compound, space group, system, method, remark, result
Cs3RbNa2As2, P3m1, "(11-20) surface, 13.5 Å film", PBEsol, -, surface formation energy 0.3 J/m^2
Al3PdMg3Ge2, P-62m, "As substituting for Ge, 8.33% As doping", r2SCAN, -, DOS near EF (about ±0.4 eV) 0.186 states/eV per atom
ordered Ba0.5Sr0.5SeO3, R-3, "neutral interstitial O, supercell size: 30 atoms", HSE06, -, largest displacement of a host atom 0.716 Å
Ag2MgBa3, P4/mmm, -, rev-vdW-DF2, -, DOS near EF (about ±0.4 eV) 0.912 states/eV per atom
Si2Se, Cmcm, "sheet, 2-layer-thick film", r²SCAN+rVV10, -, electron affinity 4.7 eV
Ta3Al2C, P4132, "Be substituting for Al, 1 in 8", mBEEF, -, ΔE_sub 0.5 eV
Al4Ni2Co, R-3m, "(0001) slab, d_slab = 12.9 Å", SCAN+rVV10, doubtful: it includes the strain energy of another functional's geometry, surface formation energy 2.0 J/m^2
ordered Cd0.5Zn0.5Si0.5Ge0.5As2, I-4, -, PBEsol, -, K0 67 GPa
ReCs3O5, Cmcm, -, HSE06, -, lattice constant a 9.763 Å; b-axis length 8.977 Å; unit-cell parameter c 9.115 Å
NbRbI4Cl2, P-1, -, HSE06, -, calculated band-gap energy 1.2 eV
ordered Hg0.25Zn0.75Te, Cm, -, r²SCAN+D3(BJ), -, average electron effective mass 0.08 m_0
Ba4Zn2In, R-3m, "(10-11) surface, 4.9 Å film", PET-OMAD-S (machine-learned potential), -, surface formation energy 0.3 J/m^2
NiMn3, P63/mmc, "(0001) slab, d_slab = 5.9 Å", LDA, doubtful, magnetic moment 0.7 μB/atom
CoTi2, I4/mcm, -, SCAN+rVV10, -, DOS near EF (about ±0.2 eV) 1.158 states/eV per atom
CaSr2NAs, Imma, "C substituting for As, substitution level 1/6", HLE16, -, net spin magnetic moment per cell 1 Bohr magnetons; largest local magnetic moment (spin contribution) 0.840 Bohr magnetons
WBaN3, C2/m, -, HSE06, -, calculated smallest valence-to-conduction band gap at the same k-point 2.196 eV
PbAgLa, P63mc, "(11-20) slab, d_slab = 9.7 Å", HISS+SOC, -, calculated band-gap energy 0.0 eV
Ti3Pt2Ga, P4/mmm, "neutral Pt vacancy, 24-atom cell, from the pure elements", PBEsol, -, energy of formation 3.4 eV
MnHg2MgTe4, P-4m2, -, PBEsol, -, magnetic moment 0.6 μB/atom
Hf2CS, R3m, "N substituting for S, 11.1% N doping", PBEsol, -, DOS near EF (about ±0.4 eV) 0.153 states/eV per atom
KZnP, P63/mmc, "(11-20) surface, 4.0 Å film", HSE06, -, average distance from each atom to its closest neighbor 2.528 Å; film thickness measured between the outermost atomic centers 4.140 Å; minimum interatomic distance 2.220 Å
CdBaAsF, P4/nmm, "(100) slab, d_slab = 10.9 Å", PBEsol, -, surface formation energy 0.7 J/m^2
MoLiS2, P-1, "N substituting for S (site 3 of 4), substitution level 1/24", PBEsol, -, ΔE_sub 2.2 eV
MgTi4O8, I-4m2, "neutral O vacancy (3-fold site), 26-atom cell, from the pure elements", vdW-DF2, doubtful: it includes the strain energy of another functional's geometry, energy of formation 6.0 eV
ordered Mg0.5Hg0.5S, R-3m, -, WC, -, calculated band-gap energy 1.4 eV
Ni6Pt, R-3, -, PBEsol, -, volume 11 A^3/atom
Ni5CoFe2, Cmmm, -, r2SCAN, -, calculated band-gap energy 0.0 eV
SnCd3Pb4Se8, Pm, "neutral missing Pb atom (site 3 of 4), 32-atom cell, chemical potentials of the pure elements", SCAN, doubtful: it includes the strain energy of another functional's geometry, energy of formation 1.9 eV
Ni6Pt2LaCaB2, P6/mmm, "neutral missing Ni atom, supercell size: 36 atoms", PBEsol, -, DOS near EF (about ±0.4 eV) 0.438 states/eV per atom
YSc8, I4/mmm, "(110) surface, 20.7 Å film", r2SCAN, -, surface formation energy 1.2 J/m^2
SnNiRhLaSb, Cmme, "Bi substituting for Sb, substitution level 1/6", MACE-MPA-0 (machine-learned potential), -, ΔE_sub 0.9 eV
MnCr2, P-3m1, "(10-11) slab, d_slab = 9.9 Å", PBEsol, -, surface formation energy 3.7 J/m^2